1. ScSb2O4Cl (space group P4/mmm), constrained to the LuSb2O4Cl lattice: GGA-PBEsol B_0 74 GPa
2. CaLaIrPt (space group Amm2): PET-OMat-S (machine-learned potential) B_0 72 GPa